DFT results

According to r²SCAN+SOC, a neutral Ir vacancy in Ir2AuZn3 (Cmmm) (24-atom cell) has an electronic density of states near the Fermi level (within about 0.4 eV) of 0.295 states/eV per atom.

According to DFT-r2SCAN, a neutral Mn vacancy (10-fold site) in intermetallic YMn8Fe4 (I4/mmm, No. 139) (26-atom cell) has an electronic density of states near the Fermi level (within about 0.4 eV) of 0.920 states/eV per atom, a DOS spin polarization near E_F of -49.95 %, a total magnetic moment per cell of 72.9 μ_B and a max. atomic spin moment m_s of 3.821 μ_B.

At the DFT (LDA) level, intermetallic Au5Ag6Sn (Immm, No. 71) shows an electronic density of states near the Fermi level (within about 0.4 eV) of 0.284 states/eV per atom.

At the r²SCAN+D3(BJ) level, a neutral interstitial Li atom in TiBiAl2O6 (titanium bismuth aluminum oxide) (R3, No. 146) (40-atom cell) (remark: doubtful: the run may have ended in a false, metastable or unconverged electronic or spin state) shows an electronic density of states near the Fermi level (within about 0.4 eV) of 0.191 states/eV per atom.

According to HISS, an Y atom occupying a Zr lattice site (site 2 of 2) in hexagonal ZrPt3 (1 in 8) has an electronic density of states near the Fermi level (within about 0.4 eV) of 0.222 states/eV per atom.

At the r²SCAN+rVV10 level, intermetallic Ir5Al6 (Immm, No. 71) shows an electronic density of states near the Fermi level (within about 0.4 eV) of 0.240 states/eV per atom.

According to DFT-PBEsol, a Pt atom occupying a Ni lattice site in intermetallic RuNiCu8Al2 (P3m1, No. 156) (1 in 4) has an electronic density of states near the Fermi level (within about 0.4 eV) of 0.536 states/eV per atom.

According to HSE12, intermetallic Ca3Cu8Ga3 (P-1, No. 2) has an electronic density of states near the Fermi level (within about 0.4 eV) of 0.305 states/eV per atom.

According to DFT-PBEsol, a Pt atom occupying an Ir lattice site in intermetallic MgMoIr2 (P4/mmm, No. 123) (1 in 16) has an electronic density of states near the Fermi level (within about 0.4 eV) of 0.563 states/eV per atom.

According to r²SCAN+D3(BJ)-ATM+SOC, YScAsTe (Cm, No. 8) has an electronic density of states near the Fermi level (within about 0.4 eV) of 0.431 states/eV per atom.

At the DFT-PBEsol level, Cu substituting for Ni in V7Ni (Im-3m) (1 in 4) shows an electronic density of states near the Fermi level (within about 0.4 eV) of 1.341 states/eV per atom.

According to LDA+U, N substituting for O in PuOF (P4/nmm) (1 in 8) (remark: doubtful) has an electronic density of states near the Fermi level (within about 0.4 eV) of 0.233 states/eV per atom and a DOS spin polarization near E_F of 100 %.

At the DFT-r2SCAN level, a Ce atom occupying a Sr lattice site in α-Sr2VO4 (I4/mmm, No. 139) (1 in 10) shows an electronic density of states near the Fermi level (within about 0.4 eV) of 0.273 states/eV per atom, a DOS spin polarization near E_F of 96.43 %, a total magnetic moment per cell of 7 μ_B and a max. atomic spin moment m_s of 1.322 μ_B.

According to DFT-r2SCAN, intermetallic ScZrZn2 (P4/mmm, No. 123) has an electronic density of states near the Fermi level (within about 0.4 eV) of 0.737 states/eV per atom.

At the DFT-r2SCAN level, a neutral Ta-on-Fe antisite in intermetallic Ti2TaFe (P4/mmm, No. 123) (32-atom cell) shows an electronic density of states near the Fermi level (within about 0.4 eV) of 0.862 states/eV per atom.

At the DFT (LDA) level, Al3GaN2PSb (Amm2, No. 38) shows an electronic density of states near the Fermi level (within about 0.4 eV) of 0.193 states/eV per atom.

At the DFT-HSE06 level, a Li atom occupying an Au lattice site in intermetallic Y3Au2Al7 (R-3m, No. 166) (16.7% Li) shows an electronic density of states near the Fermi level (within about 0.4 eV) of 0.279 states/eV per atom.

At the r²SCAN+SOC level, MgY3Ir2RhZn2 (Amm2, No. 38) shows an electronic density of states near the Fermi level (within about 0.4 eV) of 0.476 states/eV per atom.

According to DFT-PBEsol, SrBiAs (strontium bismuth arsenide) (Cmcm, No. 63) (remark: doubtful) has an electronic density of states near the Fermi level (within about 0.4 eV) of 0.355 states/eV per atom.

According to DFT-r2SCAN, TaW4S9Te (R3m, No. 160) has an electronic density of states near the Fermi level (within about 0.4 eV) of 0.156 states/eV per atom.

According to DFT-PBEsol, Fe substituting for Ir in CrIr3 (Pm-3m) (1 in 24) (remark: doubtful) has an electronic density of states near the Fermi level (within about 0.4 eV) of 0.777 states/eV per atom, a DOS spin polarization near E_F of 36.95 %, a total magnetic moment per cell of 8.327 μ_B and a max. atomic spin moment m_s of 1.839 μ_B.

At the DFT-HSE06 level, a neutral Zn vacancy in intermetallic Y2ZnAl3 (Fmmm, No. 69) (36-atom cell) shows an electronic density of states near the Fermi level (within about 0.4 eV) of 0.416 states/eV per atom.

According to DFT-HSE06, a neutral Sn-on-Cr antisite in CrSnO2 (chromium tin oxide) (P63/mmc, No. 194) (32-atom cell) has an electronic density of states near the Fermi level (within about 0.4 eV) of 0.100 states/eV per atom, a DOS spin polarization near E_F of 2.37 %, a total magnetic moment per cell of 20.88 μ_B and a max. atomic spin moment m_s of 2.657 μ_B.

At the DFT (LDA) level, a Re atom occupying a Mn lattice site in MnAgIn2Te4 (manganese silver indium telluride) (I-42m, No. 121) (1 in 4) shows an electronic density of states near the Fermi level (within about 0.4 eV) of 0.363 states/eV per atom, a DOS spin polarization near E_F of -22.28 %, a total magnetic moment per cell of 14.03 μ_B and a max. atomic spin moment m_s of 4.059 μ_B.

At the DFT-HSE06 level, a Sc atom occupying a Mo lattice site in WC-type molybdenum mononitride (P-6m2, No. 187) (5.56% Sc) shows an electronic density of states near the Fermi level (within about 0.4 eV) of 0.421 states/eV per atom.

At the DFT-r2SCAN level, a neutral Bi vacancy (site 1 of 2) in Sc5SbBi4 (Immm) (30-atom cell) shows an electronic density of states near the Fermi level (within about 0.4 eV) of 0.287 states/eV per atom.

According to DFT-PBEsol, an Y atom occupying a Ti lattice site in gamma-titanium monoaluminide (P4/mmm, No. 123) (1 in 16) has an electronic density of states near the Fermi level (within about 0.4 eV) of 0.902 states/eV per atom.

At the r²SCAN+D4 level, a neutral O vacancy in Ca3InO (calcium indium oxide) (Pm-3m, No. 221) (35-atom cell) shows an electronic density of states near the Fermi level (within about 0.4 eV) of 0.562 states/eV per atom.

At the optB88-vdW level, intermetallic Co4Ni2Cu (P3m1, No. 156) shows an electronic density of states near the Fermi level (within about 0.4 eV) of 1.035 states/eV per atom, a DOS spin polarization near E_F of -53.04 % and a max. atomic spin moment m_s of 1.605 μ_B.

According to HSE06+D3(BJ), an Au atom occupying a Ta lattice site (14-fold site) in Ta2Se (tantalum selenide) (P4/nmm, No. 129) (1 in 16) has an electronic density of states near the Fermi level (within about 0.4 eV) of 0.442 states/eV per atom.

According to DFT-r2SCAN, NiIn5 (I4/mcm) has an electronic density of states near the Fermi level (within about 0.4 eV) of 0.316 states/eV per atom.

According to DFT (LDA), a neutral Zn vacancy (9-fold site) in intermetallic BaMg6Zn4 (P-6m2, No. 187) (33-atom cell) has an electronic density of states near the Fermi level (within about 0.4 eV) of 0.434 states/eV per atom.